DFT results

CaNi8 in I4/mmm, neutral N interstitial, 27-atom cell by PBEsol -> near-Fermi-level density of states (DOS, window half-width ≈ 0.4 eV) 1.517 states/eV per atom, spin polarization near the Fermi level -39.20 %, M<sub>tot</sub> per cell 7.929 μ_B, maximum local spin moment 0.508 μ_B